According to r2SCAN+rVV10, dicarbonyl(cyclopentadienyl)cobalt adsorbed on a-HfO2 slab with 6.7 surface OH per nm² (slab cell with a surface area of 1.19 nm²) (remark: one patch of a glass that a learned potential made) has a change in the cell's dipole moment on adsorption (positive if its positive end points outward) of 0.24 e Å, an adsorption-energy ZPE correction of 0.04 eV and an adsorption entropy from harmonic vibrational frequencies at 250 °C and 1 bar of -189 J/(mol K).